Simulation summary

Task: estimate the a learned potential, Reuss's bound at 300 K, on a structure that the potential relaxed and DFT didn't result for Li3Zr2Ir4Te12 (lithium zirconium iridium telluride) [P2/m].
Answer: MLFF Reuss bound on the bulk modulus at T = 300 K 36.6 GPa

Task: estimate the a learned potential, Reuss's bound at 300 K, on a structure that the potential relaxed and DFT didn't result for Sr2Zr3N5 (strontium zirconium nitride) [P21/m].
Answer: MLFF Reuss bound on the bulk modulus at T = 300 K 153.8 GPa